{"compound": "Nowotny–Juza CdLiAs", "method": "PET-OMAD-S (machine-learned potential)", "remark": "without LO-TO splitting", "highest optical phonon frequency at Γ [1/cm]": 258}
{"compound": "orthorhombic Ir2B", "space_group": "Pnnm", "method": "r2SCAN", "atomic volume [Å³ per atom]": 12}
{"compound": "tetragonal MgCaSi2P4", "space_group": "I-4", "method": "TASK", "hole effective mass m_h* harmonically averaged over directions [m0]": 0.574}
{"compound": "CaCo3B2", "space_group": "P6/mmm", "method": "MS-PBEl", "atomic volume [Å³ per atom]": 11}